Computed values

Crystal & Space group & Case & Functional & Remark & Substitutional energy [eV] \\
\hline
scheelite-type BaWO4 & I41/a & Hf substituting for W, 1 in 8 & OFR2 & doubtful: it includes the strain energy of another functional's geometry & 2.3 \\
intermetallic PtPb2 & I4/mcm, tetragonal & Bi_Pb, 1 in 16 & DFT (PBEsol) & - & -0.1 \\
La2Ni2GeAs & P-6m2 & Ce substituting for La, 1 in 8 & DFT (PBEsol) & - & 0.2 \\
beryllium mercury zinc telluride BeHgZn2Te4 & I-4, tetragonal & In_Zn (site 2 of 2), 1 in 10 & HSE06 hybrid DFT & doubtful & 1.4 \\
fergusonite yttrium orthoniobate & C2/c, monoclinic & Sc_Nb, 1 in 4 & vdW-DF-cx & doubtful: it includes the strain energy of another functional's geometry & 3.2 \\
In5AlAs4Sb2 & P1, triclinic & Bi_Sb (next to 1 Al and 3 In), 1 in 4 & HSE06 hybrid DFT & doubtful: it includes the strain energy of another functional's geometry & 0.6 \\
intermetallic Ni3Ga7 & Im-3m, cubic & Fe_Ni, 1 in 12 & MACE-MPA-0 (machine-learned potential) & - & 0.8 \\
intermetallic CoPtNiAl3 & P4/mmm, tetragonal & Li_Ni, 1 in 8 & MS1 & doubtful: it includes the strain energy of another functional's geometry & 1.2 \\
ZrPdAs & P63/mmc & Y substituting for Zr (site 1 of 2), 1 in 16 & DFT (PBEsol) & - & -0.9 \\
indium gallium telluride In3Ga2Te5 & C2/m, monoclinic & Zn_Ga, 1 in 6 & DFT (PBEsol) & - & 0.0 \\
1T-tantalum disulphide & P-3m1, trigonal & Ni_Ta, 1 in 9 & rVV10 & - & 2.4 \\
molybdenum nickel silicide MoNi2Si3 & R3m, rhombohedral & Re_Mo, 1 in 4 & r2SCAN+SOC & - & 0.7 \\
intermetallic VPt14Zn & P4/mmm, tetragonal & Ni_Pt (site 1 of 5), 1 in 28 & DFT (PBEsol) & - & -0.3 \\
cobalt aluminum germanide Co2AlGe & P4/mmm, tetragonal & In_Ge, 1 in 8 & DFT (PBEsol) & doubtful: a reported test of magnetic order or of stability may not show what is said of it & 0.8 \\
CuPt-ordered In2PAs & R3m & Mg substituting for In (next to 3 As and 1 P), 1 in 14 & MACE-MPA-0 (machine-learned potential) & - & -0.5 \\
intermetallic MoAl5 & R-3c, rhombohedral & Zn_Mo, 1 in 8 & DFT-LDA & doubtful: it includes the strain energy of another functional's geometry & 2.8 \\
Al6PAs4Sb & Pm, monoclinic & Te_Sb, 1 in 4 & AM05 & doubtful: it includes the strain energy of another functional's geometry & 0.1 \\
intermetallic TaAu4 & C2/m, monoclinic & Ta-site vanadium, 1 in 6 & r2SCAN meta-GGA & doubtful: it includes the strain energy of another functional's geometry & -0.9 \\
Y6ZnGeN8 & P-42m, tetragonal & Al_Ge, 1 in 4 & PET-OMAD-S (machine-learned potential) & - & -1.4 \\
BaSi4O9 & P-6c2, hexagonal & Pb_Si (4-fold site), 1 in 8 & r2SCAN+rVV10 & - & 7.8 \\
intermetallic La2RuNi3 & R-3m, rhombohedral & Ca_La, 1 in 8 & DFT (PBEsol) & - & 0.6 \\
intermetallic Y4Cu2ZnGa & R-3m, rhombohedral & Ge_Ga, 1 in 4 & r2SCAN+SOC & doubtful: it includes the strain energy of another functional's geometry & -0.5 \\
In8N3As5 & I-4m2, tetragonal & S_As (site 2 of 2), 1 in 10 & r2SCAN+SOC & doubtful: it includes the strain energy of another functional's geometry & -1.4 \\
intermetallic LaIrZn & P31m, trigonal & Ga_Zn, 1 in 9 & DFT (PBEsol) & - & -0.6 \\